Simulation summary

Calculations on non-crystalline Sr-Zr-Hf-O (cation ratio Sr:Zr:Hf = 47:38:15) with r²SCAN (remark: a learned potential made the glass) yield a zero-frequency dielectric constant of 16.7.

Calculations on non-crystalline Sb-Te-Se (40 at.% Te and 13 at.% Se, balance Sb) with r2SCAN+rVV10 (remark: a learned potential made the glass) yield a ρ of 5.818 g cm⁻³, a tensile modulus of 22.5 GPa, an average coordination number of 2.73, a bond length (mean) of 2.862 Å and a formation energy of -0.0274 eV per atom.

Calculations on non-crystalline IGZO (Ga:In:Zn = 38:34:28) with r²SCAN (remark: a learned potential made the glass) yield a zero-frequency dielectric constant of 13.0.

Calculations on non-crystalline Al-Ba-O (cation ratio Al:Ba = 87:13) with r2SCAN with HSE06's shift (remark: a learned potential made the glass) yield a calculated optical band gap E_g from the Tauc plot of 5.55 eV and a n at 633 nm of 1.673.

With r²SCAN, we obtain for amorphous Ta52Ti21Ge20Hf7 oxide (remark: a learned potential made the glass) a zero-frequency dielectric constant of 16.8.

With r2SCAN with HSE06's shift, we obtain for non-crystalline Hf-Ta-Si-O (cation ratio Hf:Ta:Si = 76:19:5) (remark: a learned potential made the glass) a calculated optical band gap E_g from the Tauc plot of 5.17 eV and a n at 633 nm of 2.067.

Calculations on amorphous Ta59Y35Si6 oxide with r2SCAN+rVV10 (remark: a learned potential made the glass) yield a ρ of 6.886 g cm⁻³, a tensile modulus of 102 GPa, an average cation coordination number of 6.14, a bond length (mean) of 2.103 Å and a formation energy of -3.32 eV per atom.

With r2SCAN+rVV10, we obtain for amorphous In42Sn27Ge18Si13 oxide (remark: a learned potential made the glass) a ρ of 5.868 g cm⁻³, a tensile modulus of 102 GPa, an average cation coordination number of 5.33, a bond length (mean) of 2.025 Å and a formation energy of -1.92 eV per atom.

With r²SCAN, we obtain for amorphous C42H39Si19 at 1.984 g/cm³ (remark: a learned potential made the glass) a zero-frequency dielectric constant of 5.76.

Calculations on amorphous Hf76Al24 oxynitride with 16% N with r2SCAN with HSE06's shift (remark: a learned potential made the glass) yield a calculated optical band gap E_g from the Tauc plot of 4.28 eV and a n at 633 nm of 2.139.

Calculations on amorphous Zr63Hf37 oxide with r2SCAN+rVV10 (remark: a learned potential made the glass) yield a ρ of 7.016 g cm⁻³, a tensile modulus of 142 GPa, an average cation coordination number of 6.55, a bond length (mean) of 2.127 Å and a formation energy of -3.68 eV per atom.

Calculations on non-crystalline Zn-Mg-Ga-Al-O (cation ratio Zn:Mg:Ga:Al = 57:20:14:9) with r²SCAN (remark: a learned potential made the glass) yield a zero-frequency dielectric constant of 10.9.

With r²SCAN, we obtain for non-crystalline SiC0.867N0.356 (2.355 g/cm3) (remark: a learned potential made the glass) a zero-frequency dielectric constant of 9.84.

With r²SCAN, we obtain for amorphous Ge41As20Te39 (remark: a learned potential made the glass) a zero-frequency dielectric constant of 24.0.

Calculations on amorphous Si71Zr24Y5 oxynitride with 63% N with r2SCAN with HSE06's shift (remark: a learned potential made the glass) yield a calculated optical band gap E_g from the Tauc plot of 3.66 eV and a n at 633 nm of 2.074.

With r²SCAN, we obtain for amorphous W76Co24 (remark: a learned potential made the glass) a ρ of 17.11 g cm⁻³, an average coordination number of 12.7, a bond length (mean) of 2.789 Å and a formation energy of 0.356 eV per atom.

With r2SCAN+rVV10, we obtain for non-crystalline Si-B-Al-O (cation ratio Si:B:Al = 50:33:17) (remark: a learned potential made the glass) a ρ of 2.201 g cm⁻³, a tensile modulus of 53.6 GPa, an average cation coordination number of 3.67, a bond length (mean) of 1.574 Å and a formation energy of -2.85 eV per atom.

Calculations on non-crystalline Hf-Ti-Nb-O (cation ratio Hf:Ti:Nb = 44:30:26) with r2SCAN with HSE06's shift (remark: a learned potential made the glass) yield a calculated optical band gap E_g from the Tauc plot of 4.21 eV and a n at 633 nm of 2.193.

With r2SCAN+rVV10, we obtain for non-crystalline Si-Ba-B-O (cation ratio Si:Ba:B = 51:35:14) (remark: a learned potential made the glass) a ρ of 3.701 g cm⁻³, a tensile modulus of 49.6 GPa, an average cation coordination number of 5.12, a bond length (mean) of 2.218 Å and a formation energy of -3.07 eV per atom.

Calculations on non-crystalline Zn-Si-In-Mg-O (cation ratio Zn:Si:In:Mg = 46:19:18:17) with r2SCAN+rVV10 (remark: a learned potential made the glass) yield a ρ of 4.779 g cm⁻³, a tensile modulus of 95.7 GPa, an average cation coordination number of 4.52, a bond length (mean) of 1.974 Å and a formation energy of -2.16 eV per atom.

With a learned potential, we obtain for non-crystalline Te-Si-S-As-Sb (17 at.% Si, 16.1 at.% S, 11 at.% As and 10 at.% Sb, balance Te) a ρ of 4.389 g cm⁻³, a total atom concentration of 29.73 atoms/nm³ and an average coordination number of 2.664.

With r2SCAN+rVV10, we obtain for amorphous As38Ge24Te38 (remark: a learned potential made the glass) a ρ of 5.185 g cm⁻³, a tensile modulus of 24.4 GPa, an average coordination number of 2.88, a bond length (mean) of 2.579 Å and a formation energy of 0.0835 eV per atom.

Calculations on non-crystalline Hf-Y-Zr-O (cation ratio Hf:Y:Zr = 78:15:7) with r²SCAN (remark: a learned potential made the glass) yield a zero-frequency dielectric constant of 17.7.

Calculations on non-crystalline Si32.9Ba8.7O26.3N32.1 with r2SCAN+rVV10 (remark: a learned potential made the glass) yield a ρ of 3.514 g cm⁻³, a tensile modulus of 108 GPa, an average cation coordination number of 4.72, a bond length (mean) of 2.096 Å and a formation energy of -1.97 eV per atom.